[r2SCAN+U] BaIn₂UBr₈ (space group P2/m, No. 10): DOS effective mass md* of the conduction band = 9.0 m_e, 300 K effective density of conduction-band states NC = 6.8e+20 cm^-3, energy difference from the first conduction band to the next with the same spin = 0.03 eV, energy of the opposite-spin conduction band minimum above the CBM = 1.06 eV, hole effective mass = 2.9 m_e, density of states effective mass of holes = 1.8 m_e
[DFT (r2SCAN)] La(SO4)(OH) (space group P21/c): DOS effective mass md* of the conduction band = 37 m_e, 300 K effective density of conduction-band states NC = 5.6e+21 cm^-3, energy of the next conduction band above the lowest one = 0.00 eV, hole effective mass = 2.8 m_e, density of states effective mass of holes = 5.6 m_e, effective valence band density of states (300 K) = 3.3e+20 cm^-3
[r2SCAN+rVV10] CsK₂Sn₂Br₇ (space group Imm2, No. 44): DOS effective mass md* of the conduction band = 1.3 m_e, 300 K effective density of conduction-band states NC = 3.8e+19 cm^-3, energy of the next conduction band above the lowest one = 0.29 eV, hole effective mass = 0.53 m_e, density of states effective mass of holes = 1.3 m_e, effective valence band density of states (300 K) = 3.8e+19 cm^-3
[r2SCAN+rVV10] Na₂Al₂Sb₃ (space group P2₁/c, No. 14): DOS effective mass md* of the conduction band = 0.78 m_e, 300 K effective density of conduction-band states NC = 1.7e+19 cm^-3, energy of the next conduction band above the lowest one = 0.00 eV, hole effective mass = 1.1 m_e, density of states effective mass of holes = 3.0 m_e, effective valence band density of states (300 K) = 1.3e+20 cm^-3
[DFT (r2SCAN)] NaLiMgSe₂ (space group P3m1, No. 156): DOS effective mass md* of the conduction band = 0.24 m_e, 300 K effective density of conduction-band states NC = 2.9e+18 cm^-3, energy of the next conduction band above the lowest one = 2.12 eV, hole effective mass = 1.7 m_e, density of states effective mass of holes = 3.5 m_e, effective valence band density of states (300 K) = 1.6e+20 cm^-3
[DFT (r2SCAN)] FrHS₂O₆F₂ (space group C2/c, No. 15): DOS effective mass md* of the conduction band = 0.53 m_e, 300 K effective density of conduction-band states NC = 9.6e+18 cm^-3, energy of the next conduction band above the lowest one = 1.54 eV, hole effective mass = 13 m_e, density of states effective mass of holes = 14 m_e, effective valence band density of states (300 K) = 1.3e+21 cm^-3
[DFT (r2SCAN)] Hf₂ZrGeO₈ (space group I4̄2m, No. 121): DOS effective mass md* of the conduction band = 9.8 m_e, 300 K effective density of conduction-band states NC = 7.7e+20 cm^-3, energy of the next conduction band above the lowest one = 0.25 eV, hole effective mass = 2.7 m_e, density of states effective mass of holes = 4.1 m_e, effective valence band density of states (300 K) = 2.1e+20 cm^-3
[r2SCAN+U+rVV10] CsIn₂TiBr₆ (space group Cm, No. 8): DOS effective mass md* of the conduction band = 13 m_e, 300 K effective density of conduction-band states NC = 1.1e+21 cm^-3, energy difference from the first conduction band to the next with the same spin = 0.04 eV, hole effective mass = 0.38 m_e, density of states effective mass of holes = 0.58 m_e, effective valence band density of states (300 K) = 1.1e+19 cm^-3
[DFT (r2SCAN)] Sc3BO6 (space group Cmc21): DOS effective mass md* of the conduction band = 6.1 m_e, 300 K effective density of conduction-band states NC = 3.7e+20 cm^-3, energy of the next conduction band above the lowest one = 0.00 eV, hole effective mass = 1.8 m_e, density of states effective mass of holes = 3.7 m_e, effective valence band density of states (300 K) = 1.8e+20 cm^-3
[r2SCAN+rVV10] C₁₅H₁₀N₄O₂ (space group P1̄, No. 2): DOS effective mass md* of the conduction band = 5.5 m_e, 300 K effective density of conduction-band states NC = 3.2e+20 cm^-3, energy of the next conduction band above the lowest one = 0.41 eV, hole effective mass = 5.6 m_e, density of states effective mass of holes = 9.0 m_e, effective valence band density of states (300 K) = 6.7e+20 cm^-3
[DFT (r2SCAN)] Na₄Y₃InO₈ (space group R3̄m, No. 166): DOS effective mass md* of the conduction band = 0.40 m_e, 300 K effective density of conduction-band states NC = 6.4e+18 cm^-3, energy of the next conduction band above the lowest one = 1.82 eV, hole effective mass = 4.6 m_e, density of states effective mass of holes = 16 m_e, effective valence band density of states (300 K) = 1.5e+21 cm^-3
[DFT (r2SCAN)] K₃CuGe₄ (space group Pmmn, No. 59): DOS effective mass md* of the conduction band = 0.84 m_e, 300 K effective density of conduction-band states NC = 1.9e+19 cm^-3, energy of the next conduction band above the lowest one = 0.00 eV, hole effective mass = 0.52 m_e, density of states effective mass of holes = 2.5 m_e, effective valence band density of states (300 K) = 1e+20 cm^-3
[r2SCAN+U] BiCoO(AsO₄) (space group P1̄, No. 2): DOS effective mass md* of the conduction band = 2.2 m_e, 300 K effective density of conduction-band states NC = 8.1e+19 cm^-3, energy difference from the first conduction band to the next with the same spin = 0.14 eV, hole effective mass = 7.0 m_e, density of states effective mass of holes = 5.6 m_e, effective valence band density of states (300 K) = 3.4e+20 cm^-3
[DFT (r2SCAN)] NaPbPdO₄ (space group C2/c, No. 15): DOS effective mass md* of the conduction band = 0.83 m_e, 300 K effective density of conduction-band states NC = 1.9e+19 cm^-3, energy difference from the first conduction band to the next with the same spin = 0.23 eV, hole effective mass = 4.0 m_e, density of states effective mass of holes = 5.0 m_e, effective valence band density of states (300 K) = 2.8e+20 cm^-3
[r2SCAN+rVV10] Ga₂SnI₆ (space group R3, No. 146): DOS effective mass md* of the conduction band = 3.7 m_e, 300 K effective density of conduction-band states NC = 1.8e+20 cm^-3, energy of the next conduction band above the lowest one = 0.42 eV, hole effective mass = 1.2 m_e, density of states effective mass of holes = 1.6 m_e, effective valence band density of states (300 K) = 4.9e+19 cm^-3
[r2SCAN+rVV10] Cs₂EuI₄ (space group I4/mmm, No. 139): DOS effective mass md* of the conduction band = 0.75 m_e, 300 K effective density of conduction-band states NC = 1.6e+19 cm^-3, energy difference from the first conduction band to the next with the same spin = 0.49 eV, energy of the opposite-spin conduction band minimum above the CBM = 0.52 eV, hole effective mass = 31 m_e, density of states effective mass of holes = 17 m_e
[r2SCAN+rVV10] Tl₃NpCl₆ (space group P2₁/c, No. 14): DOS effective mass md* of the conduction band = 11 m_e, 300 K effective density of conduction-band states NC = 8.6e+20 cm^-3, energy difference from the first conduction band to the next with the same spin = 0.00 eV, energy of the opposite-spin conduction band minimum above the CBM = 0.29 eV, hole effective mass = 25 m_e, density of states effective mass of holes = 9.0 m_e
[r2SCAN+rVV10] K₃Rh₂Cl₉ (space group P6₃/mmc, No. 194): DOS effective mass md* of the conduction band = 3.0 m_e, 300 K effective density of conduction-band states NC = 1.3e+20 cm^-3, energy of the next conduction band above the lowest one = 0.00 eV, hole effective mass = 6.8 m_e, density of states effective mass of holes = 13 m_e, effective valence band density of states (300 K) = 1.2e+21 cm^-3
[r2SCAN+U] K₂NiRhF₆ (space group I4/mmm, No. 139): DOS effective mass md* of the conduction band = 2.8 m_e, 300 K effective density of conduction-band states NC = 1.2e+20 cm^-3, energy difference from the first conduction band to the next with the same spin = 1.73 eV, energy of the opposite-spin conduction band minimum above the CBM = 0.70 eV, hole effective mass = 2.3 m_e, density of states effective mass of holes = 5.0 m_e
[r2SCAN+rVV10] C₁₇H₁₃ClN₂O (space group P1̄, No. 2): DOS effective mass md* of the conduction band = 4.2 m_e, 300 K effective density of conduction-band states NC = 2.1e+20 cm^-3, energy of the next conduction band above the lowest one = 0.07 eV, hole effective mass = 6.2 m_e, density of states effective mass of holes = 5.4 m_e, effective valence band density of states (300 K) = 3.2e+20 cm^-3
[r2SCAN+U] SrNiF₄ (space group Cmcm, No. 63): DOS effective mass md* of the conduction band = 10 m_e, 300 K effective density of conduction-band states NC = 8.4e+20 cm^-3, energy difference from the first conduction band to the next with the same spin = 0.00 eV, density of states effective mass of holes = 40 m_e, effective valence band density of states (300 K) = 6.3e+21 cm^-3, valence-band separation Ev1 − Ev2 within the VBM spin channel = 0.00 eV
[DFT (r2SCAN)] Y₂CuB₄O₁₀ (space group P2₁/c, No. 14): DOS effective mass md* of the conduction band = 10 m_e, 300 K effective density of conduction-band states NC = 8.5e+20 cm^-3, energy difference from the first conduction band to the next with the same spin = 0.00 eV, energy of the opposite-spin conduction band minimum above the CBM = 3.50 eV, hole effective mass = 37 m_e, density of states effective mass of holes = 14 m_e
[r2SCAN+U+rVV10] RbTlFe2I8 (space group C2/m): DOS effective mass md* of the conduction band = 8.3 m_e, 300 K effective density of conduction-band states NC = 6e+20 cm^-3, energy difference from the first conduction band to the next with the same spin = 0.00 eV, hole effective mass = 3.0 m_e, density of states effective mass of holes = 5.2 m_e, effective valence band density of states (300 K) = 3e+20 cm^-3
[r2SCAN+U] Li₂NiMn(PO₄)₂ (space group P2₁/m, No. 11): DOS effective mass md* of the conduction band = 14 m_e, 300 K effective density of conduction-band states NC = 1.4e+21 cm^-3, energy difference from the first conduction band to the next with the same spin = 0.19 eV, density of states effective mass of holes = 19 m_e, effective valence band density of states (300 K) = 2e+21 cm^-3, valence-band separation Ev1 − Ev2 within the VBM spin channel = 0.12 eV
[r2SCAN+U+rVV10] MnSn₂I₆ (space group P3̄1m, No. 162): DOS effective mass md* of the conduction band = 0.86 m_e, 300 K effective density of conduction-band states NC = 2e+19 cm^-3, energy difference from the first conduction band to the next with the same spin = 0.19 eV, hole effective mass = 0.75 m_e, density of states effective mass of holes = 0.79 m_e, effective valence band density of states (300 K) = 1.8e+19 cm^-3
[r2SCAN+rVV10] PbHgPaBr6 (space group P-31c): DOS effective mass md* of the conduction band = 23 m_e, 300 K effective density of conduction-band states NC = 2.8e+21 cm^-3, energy difference from the first conduction band to the next with the same spin = 0.00 eV, energy of the opposite-spin conduction band minimum above the CBM = 0.36 eV, density of states effective mass of holes = 14 m_e, effective valence band density of states (300 K) = 1.3e+21 cm^-3
[r2SCAN+rVV10] LuH₂Br (space group R3̄m, No. 166): DOS effective mass md* of the conduction band = 2.7 m_e, 300 K effective density of conduction-band states NC = 1.1e+20 cm^-3, energy of the next conduction band above the lowest one = 0.51 eV, hole effective mass = 0.26 m_e, density of states effective mass of holes = 0.56 m_e, effective valence band density of states (300 K) = 1e+19 cm^-3
[r2SCAN+rVV10] TlPuSn2Br8 (space group P2/m): DOS effective mass md* of the conduction band = 13 m_e, 300 K effective density of conduction-band states NC = 1.2e+21 cm^-3, energy difference from the first conduction band to the next with the same spin = 0.03 eV, energy of the opposite-spin conduction band minimum above the CBM = 1.19 eV, hole effective mass = 47 m_e, density of states effective mass of holes = 8.8 m_e
[DFT (r2SCAN)] Ti₂Pt₂InBi (space group I4̄2d, No. 122): DOS effective mass md* of the conduction band = 2.0 m_e, 300 K effective density of conduction-band states NC = 7.2e+19 cm^-3, energy of the next conduction band above the lowest one = 0.00 eV, hole effective mass = 1.4 m_e, density of states effective mass of holes = 4.0 m_e, effective valence band density of states (300 K) = 2e+20 cm^-3
[r2SCAN+rVV10] AuSnSbTe₃ (space group P2₁/m, No. 11): DOS effective mass md* of the conduction band = 0.57 m_e, 300 K effective density of conduction-band states NC = 1.1e+19 cm^-3, energy of the next conduction band above the lowest one = 0.51 eV, hole effective mass = 0.19 m_e, density of states effective mass of holes = 0.92 m_e, effective valence band density of states (300 K) = 2.2e+19 cm^-3
[DFT (r2SCAN)] K₄Np₃MoO₁₂ (space group Im3̄m, No. 229): DOS effective mass md* of the conduction band = 1.4 m_e, 300 K effective density of conduction-band states NC = 4.1e+19 cm^-3, energy difference from the first conduction band to the next with the same spin = 0.08 eV, energy of the opposite-spin conduction band minimum above the CBM = 0.07 eV, hole effective mass = 10 m_e, density of states effective mass of holes = 7.3 m_e
[DFT (r2SCAN)] BaCuAlP₂ (space group Cmme, No. 67): DOS effective mass md* of the conduction band = 0.32 m_e, 300 K effective density of conduction-band states NC = 4.6e+18 cm^-3, energy of the next conduction band above the lowest one = 0.12 eV, hole effective mass = 0.56 m_e, density of states effective mass of holes = 0.63 m_e, effective valence band density of states (300 K) = 1.2e+19 cm^-3